DFT results

Experimentally, Se (P3121) has a bulk modulus of 7.9 GPa (hexagonal, piston displacement). DFT-LDA gives trigonal Se (space group P3<sub>1</sub>21) (remark: doubtful: it relaxed to a cell whose proportions differ from the given one's by over 8%) a K<sub>0</sub> of 39 GPa.
MACE-MPA-0 (machine-learned potential) predicts that AuInO<sub>2</sub> (space group P6<sub>3</sub>/mmc) has a mean atomic volume of 15.6 A^3/atom.
r²SCAN gives LiSbO<sub>3</sub> (space group R-3) (at the lattice parameters of LiBiO<sub>3</sub>) (remark: without LO-TO splitting) a highest optical phonon frequency at Γ of 614 cm⁻¹.
r²SCAN predicts that GeSiO4 (space group Fmmm) (at 8 GPa) has a d<sub>max</sub> from O to its first coordination shell of 1.694 angstrom and a volume strain ε<sub>V</sub> of -6.005 %.
GGA-PBEsol gives Cd3BeS2Se2 (space group Cmm2) a K<sub>0</sub> of 63 GPa.
GGA-PBE predicts that Lu<sub>2</sub>ScCd<sub>9</sub> (space group P-3m1) (at the lattice parameters of Lu<sub>2</sub>ScIn<sub>9</sub>) has a density of states within about 0.4 eV of the Fermi energy of 0.745 states/eV per atom.
GGA-PBE predicts that InGaSnO<sub>5</sub> (space group P2/m) ((001)-plane biaxial strain: -1.5%) has a mean atomic volume of 13.2 A^3/atom.
Stillinger-Weber (force field) gives a sheet of WSeTe (+2.4% biaxial strain in its plane) an elastic strain energy of 14.90 meV per atom and an average in-plane stress (tensile positive) of 2.793 N/m.
DFT-LDA predicts that GeSc<sub>2</sub>Te<sub>4</sub> (space group R3m) has an E<sub>form</sub> of -0.91 eV atom⁻¹.
GGA-PBEsol predicts that Hf<sub>2</sub>SnGeO<sub>8</sub> (space group Immm) (at a pressure of 5 GPa) (remark: without LO-TO splitting) has a highest optical phonon frequency at Γ of 806 cm⁻¹.
GGA-PBE predicts that a two-dimensional (2D) nanosheet of SnPtS<sub>2</sub>Se<sub>2</sub> (+1.2% equibiaxial in-plane strain) has an average distance from each atom to its closest neighbor of 2.498 angstrom, a distance between the outermost atomic planes of 2.879 angstrom, a minimum first-shell distance around Se of 2.522 angstrom and a d<sub>max</sub> from Se to its first coordination shell of 2.726 angstrom.
r²SCAN gives Ir2CrO6 (space group P42/mnm) a magnetic moment per atom of 0.19 μ_B/atom.
rev-vdW-DF2 gives PdN6H12O4 (space group C2/m) a density of states within about 0.4 eV of the Fermi energy of 0.249 states/eV per atom.
PBE+rVV10L gives LiCdSn (space group P6<sub>3</sub>/mmc) (at the lattice parameters of LiMgSn) a calculated energy gap of 0.00 eV.
GGA-PBE predicts that YGaN<sub>2</sub> (space group P-4m2) (at the lattice parameters of ScGaN<sub>2</sub>) (remark: without LO-TO splitting) has a highest optical phonon frequency at Γ of 673 cm⁻¹.
PET-MAD-S 1.6 (machine-learned potential) predicts that anti-CdI2-type Ta<sub>2</sub>C ((0001)-plane biaxial strain: +2.4%) (remark: without LO-TO splitting) has a highest optical phonon frequency at Γ of 623 cm⁻¹.